First-principles data

We ran HSE06 on r2SCAN geometries on an O atom (neighbours In at 2.07 Å (which has 4 O), In at 2.22 Å (5 O), In at 2.25 Å (6 O), In at 2.35 Å (6 O); 2.72 Å from the defect) at an O vacancy (charge +1; the missing O was bonded to 3 In; nearest metals In at 2.1 Å, In at 2.1 Å, In at 2.1 Å, Ga at 3.5 Å and In at 3.8 Å) in amorphous In-Ga-Zn-O (In:Ga:Zn = 3:1:1) (remark: a learned potential made the glass; this form is never the stable one in HSE06) and found that its s-channel spin population in the atom's projector augmented-wave sphere is 0.008 electrons and its spin-up minus spin-down p occupancy of the atom's PAW sphere is 0.076 electrons.